First-principles data

optB88-vdW run on PtSnSSe₃ (space group Cm) finished: hole mass (harmonic mean over directions) = 0.357 m_e
HSE06 run on BiMg₂Ba₂SbH₂ (space group P2₁/m), superlattice, 2/2 stacking finished: hole mass (harmonic mean over directions) = 0.335 m_e
LDA run on ZrCeSr₂N₄ (space group P2/m), superlattice, 1/1 stacking (remark: doubtful: the gap is so narrow that the bands may be inverted) finished: hole mass (harmonic mean over directions) = 0.383 m_e
HSEsol run on Li3AgH4Se4 (space group P2) finished: hole mass (harmonic mean over directions) = 0.697 m_e
HSE06 run on Al₂Si₂SbP (space group Pc), superlattice, 2/2 stacking finished: hole mass (harmonic mean over directions) = 0.314 m_e
r2SCAN run on Y₂Sr₂O₄IBr (space group P4mm), superlattice, 1/1 stacking finished: hole mass (harmonic mean over directions) = 2.607 m_e
HSE06 run on InBAl4P2Sb4 (space group Pmm2), 1 + 1 superlattice (remark: doubtful: the gap is so narrow that the bands may be inverted) finished: hole mass (harmonic mean over directions) = 0.301 m_e
r2SCAN run on zinc-blende germanium carbide (space group F4̄3m) finished: hole mass (harmonic mean over directions) = 0.327 m_e
optB86b-vdW run on Sc2SeSF2 (space group P4mm), 1 + 1 superlattice finished: hole mass (harmonic mean over directions) = 0.490 m_e
MGGAC run on InScK₂O₄ (space group P3̄m1), superlattice, 1/1 stacking finished: hole mass (harmonic mean over directions) = 1.289 m_e, median energy of the optical transitions = 9.325 eV
LDA run on Rb2ZrI6 (space group Fm-3m) (remark: doubtful) finished: hole mass (harmonic mean over directions) = 0.667 m_e
mBJ run on GaP (space group P42/mnm) finished: hole mass (harmonic mean over directions) = 0.399 m_e [lab value: GaP (F-43m): hole mass = 0.5 m_e (mean value)]
PBEsol run on PbSnSe2 (space group R3m) (remark: doubtful: the gap is so narrow that the bands may be inverted) finished: hole mass (harmonic mean over directions) = 0.213 m_e
r2SCAN run on Cu₂RbCsSSe (space group Amm2), superlattice, 1/1 stacking (remark: doubtful) finished: hole mass (harmonic mean over directions) = 0.594 m_e
GLLB-SC run on CaBaSTe (space group P2₁/m) finished: hole mass (harmonic mean over directions) = 0.563 m_e
mTASK run on Ir₂TeSeF₂ (space group P3m1), superlattice, 1/1 stacking finished: hole mass (harmonic mean over directions) = 1.149 m_e